Simulation summary

When SrRuO4 (I41/amd) is calculated with DFT (r2SCAN), the magnetic moment per atom is 0.00 μB per atom.
We ran DFT (r2SCAN) on BiMgGa2O6 (C2/c) and found that its magnetic moment per atom is 0.00 μB per atom.
When MgTi2S4 (C2/m) is calculated with DFT (r2SCAN), the magnetic moment per atom is 0.29 μB per atom.
We ran DFT (r2SCAN) on La3Co3Sn (P63/m) and found that its magnetic moment per atom is 0.00 μB per atom.
When BaCuAmS3 (Cmcm) is calculated with DFT (r2SCAN), the magnetic moment per atom is 1.00 μB per atom.
When Mn3TiO8 (R-3m) is calculated with r2SCAN+U+rVV10, the magnetic moment per atom is 0.00 μB per atom.
We ran DFT (r2SCAN) on Y2NiSi2 (C2/m) and found that its magnetic moment per atom is 0.13 μB per atom.
We ran DFT (r2SCAN) on Sc2ZrCo (Pnma) and found that its magnetic moment per atom is 0.00 μB per atom.
When V2Fe3Co4 (C2/m) is calculated with DFT (r2SCAN), the magnetic moment per atom is 1.35 μB per atom.
When EuPu2H8 (Immm) is calculated with DFT (r2SCAN), the magnetic moment per atom is 1.55 μB per atom.
When Sc3Fe7Al2 (R-3m) is calculated with DFT (r2SCAN), the magnetic moment per atom is 1.04 μB per atom.
When C8H12Cl6N4O2Re (P21/c) is calculated with r2SCAN+rVV10, the magnetic moment per atom is 0.09 μB per atom.